DFT results

compound  space group  functional  result
Ca2GaRhO6  P21/c  r2SCAN  principal component of the electric field gradient at the calcium site -2.25 ×10²¹ V/m²; asymmetry parameter η of the Ca EFG tensor 0.28; Ca quadrupolar coupling constant CQ (absolute value) 2.22 MHz; highest zero-field quadrupole resonance frequency of the Ca nuclei 0.471 MHz; principal component of the electric field gradient at the gallium site -1.49 ×10²¹ V/m²; asymmetry parameter η of the Ga EFG tensor 0.93
tetragonal YPd₂GeSi  P4/nmm  r2SCAN  principal component of the electric field gradient at the yttrium site 3.57 ×10²¹ V/m²; asymmetry parameter η of the Y EFG tensor 0.00; principal component of the electric field gradient at the germanium site -8.44 ×10²¹ V/m²; asymmetry parameter η of the Ge EFG tensor 0.00; Ge quadrupolar coupling constant CQ (absolute value) 40.0 MHz; highest zero-field quadrupole resonance frequency of the Ge nuclei 6.67 MHz
trigonal K₂BaMnV₂O₈  P3̄m1  r2SCAN+U  principal component of the electric field gradient at the potassium site -0.086 ×10²¹ V/m²; asymmetry parameter η of the K EFG tensor 0.00; K quadrupolar coupling constant CQ (absolute value) 0.126 MHz; highest zero-field quadrupole resonance frequency of the K nuclei 0.063 MHz; principal component of the electric field gradient at the barium site -16.5 ×10²¹ V/m²; asymmetry parameter η of the Ba EFG tensor 0.00
orthorhombic barium metaniobate (BaNb₂O₆)  Pmma  r2SCAN  principal component of the electric field gradient at the barium site 5.98 ×10²¹ V/m²; asymmetry parameter η of the Ba EFG tensor 0.73; Ba quadrupolar coupling constant CQ (absolute value) 34.1 MHz; highest zero-field quadrupole resonance frequency of the Ba nuclei 18.5 MHz; principal component of the electric field gradient at the niobium site 7.86 ×10²¹ V/m²; asymmetry parameter η of the Nb EFG tensor 0.16
monoclinic Ca₂YMoO₆  C2/m  r2SCAN+U  principal component of the electric field gradient at the calcium site -1.78 ×10²¹ V/m²; asymmetry parameter η of the Ca EFG tensor 0.58; Ca quadrupolar coupling constant CQ (absolute value) 1.75 MHz; highest zero-field quadrupole resonance frequency of the Ca nuclei 0.363 MHz; principal component of the electric field gradient at the yttrium site 7.18 ×10²¹ V/m²; asymmetry parameter η of the Y EFG tensor 0.69
monoclinic Rb₂Au₂Se₃  C2/c  r2SCAN+rVV10  principal component of the electric field gradient at the rubidium site 1.31 ×10²¹ V/m²; asymmetry parameter η of the Rb EFG tensor 0.35; Rb quadrupolar coupling constant CQ (absolute value) 4.23 MHz; highest zero-field quadrupole resonance frequency of the Rb nuclei 2.16 MHz
orthorhombic YCu₃  Pmmn  r2SCAN  principal component of the electric field gradient at the yttrium site 1.64 ×10²¹ V/m²; asymmetry parameter η of the Y EFG tensor 0.10
orthorhombic Y₁₂MgCo₅  Immm  r2SCAN  principal component of the electric field gradient at the magnesium site 0.20 ×10²¹ V/m²; asymmetry parameter η of the Mg EFG tensor 0.77; Mg quadrupolar coupling constant CQ (absolute value) 0.978 MHz; highest zero-field quadrupole resonance frequency of the Mg nuclei 0.268 MHz
monoclinic FeTaTe₃  P2₁/m  r2SCAN+rVV10  principal component of the electric field gradient at the iron site -6.77 ×10²¹ V/m²; asymmetry parameter η of the Fe EFG tensor 0.28; principal component of the electric field gradient at the tantalum site 6.26 ×10²¹ V/m²; asymmetry parameter η of the Ta EFG tensor 0.17; Ta quadrupolar coupling constant CQ (absolute value) 480 MHz; highest zero-field quadrupole resonance frequency of the Ta nuclei 102 MHz
triclinic MgFe₄(PO₄)₄  P1  r2SCAN+U  principal component of the electric field gradient at the magnesium site 2.32 ×10²¹ V/m²; asymmetry parameter η of the Mg EFG tensor 0.08; Mg quadrupolar coupling constant CQ (absolute value) 11.2 MHz; highest zero-field quadrupole resonance frequency of the Mg nuclei 3.34 MHz
tetragonal Y₅Ir₂Sb  I4/mcm  r2SCAN  principal component of the electric field gradient at the antimony site -1.64 ×10²¹ V/m²; asymmetry parameter η of the Sb EFG tensor 0.00; Sb quadrupolar coupling constant CQ (absolute value) 21.6 MHz; highest zero-field quadrupole resonance frequency of the Sb nuclei 6.47 MHz
La2Pt4AuGa3  P-4m2  r2SCAN  principal component of the electric field gradient at the lanthanum site 5.46 ×10²¹ V/m²; asymmetry parameter η of the La EFG tensor 0.93; La quadrupolar coupling constant CQ (absolute value) 27.2 MHz; highest zero-field quadrupole resonance frequency of the La nuclei 5.29 MHz
monoclinic Sr₂Ag₂NpS₅  C2/m  r2SCAN  principal component of the electric field gradient at the silver site 7.74 ×10²¹ V/m²; asymmetry parameter η of the Ag EFG tensor 0.59; principal component of the electric field gradient at the strontium site 3.82 ×10²¹ V/m²; asymmetry parameter η of the Sr EFG tensor 0.21; Sr quadrupolar coupling constant CQ (absolute value) 28.2 MHz; highest zero-field quadrupole resonance frequency of the Sr nuclei 4.68 MHz
Yb₃Fe₅O₁₂ garnet  -  r2SCAN+U  principal component of the electric field gradient at the oxygen site 2.69 ×10²¹ V/m²; asymmetry parameter η of the O EFG tensor 0.75; O quadrupolar coupling constant CQ (absolute value) 1.67 MHz; highest zero-field quadrupole resonance frequency of the O nuclei 0.460 MHz
Ag3VS4  C2/c  r2SCAN  principal component of the electric field gradient at the vanadium site -1.73 ×10²¹ V/m²; asymmetry parameter η of the V EFG tensor 0.31; V quadrupolar coupling constant CQ (absolute value) 2.17 MHz; highest zero-field quadrupole resonance frequency of the V nuclei 0.461 MHz
monoclinic Ca₆Pt₃Ag  P2₁/m  r2SCAN  principal component of the electric field gradient at the silver site -7.96 ×10²¹ V/m²; asymmetry parameter η of the Ag EFG tensor 0.52
tetragonal SrAu₄In₄  P4₂/nmc  r2SCAN  principal component of the electric field gradient at the strontium site -3.83 ×10²¹ V/m²; asymmetry parameter η of the Sr EFG tensor 0.00; Sr quadrupolar coupling constant CQ (absolute value) 28.2 MHz; highest zero-field quadrupole resonance frequency of the Sr nuclei 4.70 MHz; principal component of the electric field gradient at the indium site 4.25 ×10²¹ V/m²; asymmetry parameter η of the In EFG tensor 0.39
hexagonal MgIrGa  P6̄m2  r2SCAN  principal component of the electric field gradient at the magnesium site 0.25 ×10²¹ V/m²; asymmetry parameter η of the Mg EFG tensor 0.00; Mg quadrupolar coupling constant CQ (absolute value) 1.22 MHz; highest zero-field quadrupole resonance frequency of the Mg nuclei 0.365 MHz; principal component of the electric field gradient at the gallium site 16.5 ×10²¹ V/m²; asymmetry parameter η of the Ga EFG tensor 0.00
rhombohedral SrMg₃(CO₃)₄  R32  r2SCAN  principal component of the electric field gradient at the strontium site -5.05 ×10²¹ V/m²; asymmetry parameter η of the Sr EFG tensor 0.00; Sr quadrupolar coupling constant CQ (absolute value) 37.2 MHz; highest zero-field quadrupole resonance frequency of the Sr nuclei 6.20 MHz; principal component of the electric field gradient at the magnesium site 0.41 ×10²¹ V/m²; asymmetry parameter η of the Mg EFG tensor 0.18
orthorhombic Cs₂SrPbSb₂  Ibam  r2SCAN+rVV10  principal component of the electric field gradient at the cesium site -3.30 ×10²¹ V/m²; asymmetry parameter η of the Cs EFG tensor 0.86; Cs quadrupolar coupling constant CQ (absolute value) 0.273 MHz; highest zero-field quadrupole resonance frequency of the Cs nuclei 0.054 MHz; principal component of the electric field gradient at the strontium site 3.15 ×10²¹ V/m²; asymmetry parameter η of the Sr EFG tensor 0.38
rhombohedral Na₃In₃IrO₈  R3̄m  r2SCAN  principal component of the electric field gradient at the sodium site -0.57 ×10²¹ V/m²; asymmetry parameter η of the Na EFG tensor 0.31; Na quadrupolar coupling constant CQ (absolute value) 1.43 MHz; highest zero-field quadrupole resonance frequency of the Na nuclei 0.728 MHz; principal component of the electric field gradient at the indium site 9.24 ×10²¹ V/m²; asymmetry parameter η of the In EFG tensor 0.18
Co2(AsO4)Cl  P21/m  r2SCAN+U  principal component of the electric field gradient at the arsenic site -6.42 ×10²¹ V/m²; asymmetry parameter η of the As EFG tensor 0.47; As quadrupolar coupling constant CQ (absolute value) 48.2 MHz; highest zero-field quadrupole resonance frequency of the As nuclei 25.0 MHz; principal component of the electric field gradient at the chlorine site 6.05 ×10²¹ V/m²; asymmetry parameter η of the Cl EFG tensor 0.50
CaRhAs  I41md  r2SCAN  principal component of the electric field gradient at the arsenic site -4.16 ×10²¹ V/m²; asymmetry parameter η of the As EFG tensor 0.93; As quadrupolar coupling constant CQ (absolute value) 31.3 MHz; highest zero-field quadrupole resonance frequency of the As nuclei 17.7 MHz
tetragonal SrAg₄Al₄  I4/m  r2SCAN  principal component of the electric field gradient at the strontium site 5.42 ×10²¹ V/m²; asymmetry parameter η of the Sr EFG tensor 0.00; Sr quadrupolar coupling constant CQ (absolute value) 40.0 MHz; highest zero-field quadrupole resonance frequency of the Sr nuclei 6.66 MHz; principal component of the electric field gradient at the silver site 12.1 ×10²¹ V/m²; asymmetry parameter η of the Ag EFG tensor 0.16